First-principles data

We ran DFT (PBE) on the (010) surface plane of D011 nickel trialuminide (7.4 Å slab) and found that its mean nearest-neighbour distance is 2.393 Å, its film thickness measured between the outermost atomic centers is 6.146 Å and its shortest nearest-neighbor distance is 2.343 Å.

When the (001) surface plane of Hg2P3Cl (C2/c) (15.0 Å slab) is calculated with DFT (PBEsol), the mean nearest-neighbour distance is 2.393 Å, the film thickness measured between the outermost atomic centers is 14.01 Å and the shortest nearest-neighbor distance is 2.159 Å.

We ran DFT (r2SCAN) on the (100) surface plane of perovskite calcium ruthenium trioxide (5.5 Å slab) and found that its mean nearest-neighbour distance is 1.970 Å, its film thickness measured between the outermost atomic centers is 4.840 Å and its shortest nearest-neighbor distance is 1.821 Å.

When the (010) surface plane of ordered W0.6Mo0.4 (Fmmm) (8.9 Å slab) is calculated with DFT (PBEsol), the mean nearest-neighbour distance is 2.660 Å, the film thickness measured between the outermost atomic centers is 6.553 Å and the shortest nearest-neighbor distance is 2.649 Å.

When the (11-20) surface plane of PdNiIn3 (P3m1) (4.4 Å slab) is calculated with DFT (PBEsol), the mean nearest-neighbour distance is 2.673 Å, the film thickness measured between the outermost atomic centers is 2.695 Å and the shortest nearest-neighbor distance is 2.645 Å.

We ran DFT (PBE) on the (10-10) surface plane of C14 zirconium dialuminide (P6_3/mmc) (9.2 Å slab) and found that its mean nearest-neighbour distance is 2.749 Å, its film thickness measured between the outermost atomic centers is 8.084 Å and its shortest nearest-neighbor distance is 2.486 Å.

We ran DFT (PBE) on the (100) surface plane of ordered Mg0.5Zn0.5F2 (P-42_1m) (9.5 Å slab) and found that its mean nearest-neighbour distance is 1.989 Å, its film thickness measured between the outermost atomic centers is 9.243 Å and its shortest nearest-neighbor distance is 1.938 Å.

When the (11-20) surface plane of HfTaC2 (R-3m) (9.7 Å slab) is calculated with DFT (PBE), the mean nearest-neighbour distance is 2.177 Å, the film thickness measured between the outermost atomic centers is 7.973 Å and the shortest nearest-neighbor distance is 2.085 Å.

When the (100) surface of WGeSi (I4mm) (8.1 Å film) is calculated with DFT (r2SCAN), the mean nearest-neighbour distance is 2.579 Å, the film thickness measured between the outermost atomic centers is 6.701 Å and the shortest nearest-neighbor distance is 2.504 Å.

We ran DFT (r2SCAN) on the (110) surface of zinc-blende HgSe (F-43m) (13.0 Å film) and found that its mean nearest-neighbour distance is 2.605 Å, its film thickness measured between the outermost atomic centers is 11.36 Å and its shortest nearest-neighbor distance is 2.604 Å.

When the (001) surface of FeSi-type RuSi (P213) (4.7 Å film) is calculated with DFT (PBE), the mean nearest-neighbour distance is 2.400 Å, the film thickness measured between the outermost atomic centers is 3.035 Å and the shortest nearest-neighbor distance is 2.396 Å.

When the (11-20) surface plane of In3AsSb2 (P3m1) (4.5 Å slab) is calculated with DFT (PBEsol), the mean nearest-neighbour distance is 2.693 Å, the film thickness measured between the outermost atomic centers is 3.076 Å and the shortest nearest-neighbor distance is 2.595 Å.

When the (110) surface of CoNiGeSi (Pmm2) (9.0 Å film) is calculated with DFT (PBE), the mean nearest-neighbour distance is 2.343 Å, the film thickness measured between the outermost atomic centers is 6.927 Å and the shortest nearest-neighbor distance is 2.242 Å.

When the (110) surface plane of MnZn (Pm-3m) (4.2 Å slab) is calculated with DFT (PBEsol), the mean nearest-neighbour distance is 2.585 Å, the film thickness measured between the outermost atomic centers is 2.673 Å and the shortest nearest-neighbor distance is 2.585 Å.

When the (11-20) surface plane of A7 elemental antimony (6.6 Å slab) is calculated with DFT (PBE), the mean nearest-neighbour distance is 2.805 Å, the film thickness measured between the outermost atomic centers is 4.094 Å and the shortest nearest-neighbor distance is 2.701 Å.

When the (001) surface plane of Ta2Mo (Fmmm) (13.6 Å slab) is calculated with DFT (PBE), the mean nearest-neighbour distance is 2.703 Å, the film thickness measured between the outermost atomic centers is 11.08 Å and the shortest nearest-neighbor distance is 2.676 Å.

When the (010) surface plane of RbRu2Ge2 (Fddd) (8.0 Å slab) is calculated with DFT (PBE), the mean nearest-neighbour distance is 2.604 Å, the film thickness measured between the outermost atomic centers is 6.635 Å and the shortest nearest-neighbor distance is 2.383 Å.

We ran r2SCAN+D3(BJ) on a sheet of YCl (R-3m) (2 layers) and found that its mean nearest-neighbour distance is 2.765 Å, its thickness between the outermost atoms is 15.63 Å and its average layer spacing d_avg is 9.307 Å.

When an isolated sheet of NbSe2 (niobium(IV) selenide) (P6_3/mmc) (3-layer slab) is calculated with PBE+D3(BJ), the mean nearest-neighbour distance is 2.591 Å, the thickness between the outermost atoms is 15.62 Å and the average layer spacing d_avg is 6.120 Å.

We ran DFT (PBEsol) on the (110) surface plane of quaternary Heusler VFeCoAl (F-43m) (4.0 Å slab) and found that its mean nearest-neighbour distance is 2.278 Å, its film thickness measured between the outermost atomic centers is 2.450 Å and its shortest nearest-neighbor distance is 2.190 Å.

We ran DFT (PBEsol) on the (010) surface plane of Al6P4SbAs (Cm) (6.0 Å slab) and found that its mean nearest-neighbour distance is 2.378 Å, its film thickness measured between the outermost atomic centers is 4.358 Å and its shortest nearest-neighbor distance is 2.332 Å.

When the (010) surface plane of TaWGe2Si2 (Amm2) (4.6 Å slab) is calculated with DFT (PBEsol), the mean nearest-neighbour distance is 2.536 Å, the film thickness measured between the outermost atomic centers is 3.073 Å and the shortest nearest-neighbor distance is 2.476 Å.

When the (001) surface of ZrGeSi (C2/c) (11.3 Å film) is calculated with DFT (PBEsol), the mean nearest-neighbour distance is 2.616 Å, the film thickness measured between the outermost atomic centers is 9.224 Å and the shortest nearest-neighbor distance is 2.462 Å.

When the (001) surface plane of Na4SnS4 (sodium orthothiostannate) (P-42_1c) (7.0 Å slab) is calculated with DFT (PBE), the mean nearest-neighbour distance is 2.593 Å, the film thickness measured between the outermost atomic centers is 6.089 Å and the shortest nearest-neighbor distance is 2.405 Å.

When the (010) surface plane of ordered Ta0.5Nb0.5As0.5P0.5 (Imm2) (3.4 Å slab) is calculated with DFT (PBE), the mean nearest-neighbour distance is 2.458 Å, the film thickness measured between the outermost atomic centers is 4.779 Å and the shortest nearest-neighbor distance is 2.416 Å.

When a sheet of MoReS2Se2 (Cm) (1 layer) is calculated with PBE+D3(BJ), the mean nearest-neighbour distance is 2.431 Å, the thickness between the outermost atoms is 3.453 Å, the a-axis lattice constant is 3.151 Å and the b-axis lattice constant is 5.588 Å.

We ran DFT (PBEsol) on the (11-20) surface of TiHfCN (R3m) (6.3 Å film) and found that its mean nearest-neighbour distance is 2.029 Å, its film thickness measured between the outermost atomic centers is 4.698 Å and its shortest nearest-neighbor distance is 1.970 Å.

When the (111) surface plane of cubic YSn3 (5.4 Å slab) is calculated with DFT (r2SCAN), the mean nearest-neighbour distance is 3.273 Å, the film thickness measured between the outermost atomic centers is 2.765 Å and the shortest nearest-neighbor distance is 3.273 Å.

When an isolated sheet of MgSn5O6 (Pmm2) (2-layer slab) is calculated with r2SCAN+D3(BJ), the mean nearest-neighbour distance is 2.121 Å, the thickness between the outermost atoms is 7.167 Å and the average layer spacing d_avg is 4.850 Å.

When the (001) surface of CrB-type CaSi (Cmcm) (7.7 Å film) is calculated with DFT (PBEsol), the mean nearest-neighbour distance is 2.728 Å, the film thickness measured between the outermost atomic centers is 6.204 Å and the shortest nearest-neighbor distance is 2.364 Å.

When the (11-20) surface of rhombohedral CsGeBr3 (R3m) (4.0 Å film) is calculated with DFT (PBE), the mean nearest-neighbour distance is 2.763 Å, the film thickness measured between the outermost atomic centers is 3.708 Å and the shortest nearest-neighbor distance is 2.532 Å.

We ran DFT (PBEsol) on the (110) surface of CoCuAl (F-43m) (9.7 Å film) and found that its mean nearest-neighbour distance is 2.336 Å, its film thickness measured between the outermost atomic centers is 8.600 Å and its shortest nearest-neighbor distance is 2.274 Å.